{"compound": "monoclinic HfO2(-111) hydroxylated to 2.3 bridged and 2.3 terminal OH groups/nm²", "system": "Cl atom (bonded to Mo; one of 2 alike) of intact adsorbed MoOCl4, adsorbed at an areal density of 0.76/nm²", "method": "r²SCAN ΔSCF on r²SCAN+rVV10 geometries", "remark": "not checked against measurements; partly dissociated, with a bond stretched by over 18%; a bond of the surface opens; less sure, as electrons probably drifted into a level that the hole pulls down", "core-level Cl 2p3/2 binding-energy shift (relative to Cl bonded to Mo in gaseous MoOCl4) [eV]": -2.20, "final-state (screening) part of the Cl 2p3/2 shift (relative to Cl bonded to Mo in gaseous MoOCl4) [eV]": -1.16}
{"compound": "clean Cu(111) surface", "system": "Cl atom (bonded to Al, and to Cu of the surface) of intact adsorbed AlMe2Cl, adsorbed at an areal density of 1.14/nm²", "method": "RPBE ΔSCF on r²SCAN+rVV10 geometries", "remark": "not checked against measurements", "core-level Cl 2p3/2 binding-energy shift (relative to Cl bonded to Al in gaseous AlMe2Cl, after adding the adsorbate-free surface's work function) [eV]": -2.17}
{"compound": "non-crystalline InGaZnO4 carrying 6.9 OH per nm² of surface", "system": "Cl atom (in Cl5Si2; bonded to Si; one of 5 alike) of reacted Si2Cl6 (split into Cl5Si2 (on O) and Cl (on Ga)), adsorbed at an areal density of 0.86/nm²", "method": "HSE06 ΔSCF on r²SCAN+rVV10 geometries", "remark": "not checked against measurements; one small patch, and a learned potential made the glass; the surface is metastable, as it has a lower form; other products may be lower", "core-level Cl 2p3/2 binding-energy shift (relative to Cl bonded to Si in gaseous Si2Cl6) [eV]": -1.39}
{"compound": "bare NiSi(010), in the setting Pnma, whose b is the shortest axis", "system": "Cl atom (bonded to Al, and to Si of the surface) of intact adsorbed AlCl3, coverage 0.89 per nm²", "method": "r²SCAN ΔSCF on r²SCAN+rVV10 geometries", "remark": "not checked against measurements; the thin slab distorts; the surface is metastable, as it has a lower form", "core-level Cl 2p3/2 binding-energy shift (relative to Cl bonded to Al in gaseous AlCl3, after adding the adsorbate-free surface's work function) [eV]": -2.19, "initial-state part of the Cl 2p3/2 shift (relative to Cl bonded to Al in gaseous AlCl3, after adding the adsorbate-free surface's work function) [eV]": 0.70, "final-state (screening) part of the Cl 2p3/2 shift (relative to Cl bonded to Al in gaseous AlCl3, after adding the adsorbate-free surface's work function) [eV]": -2.89}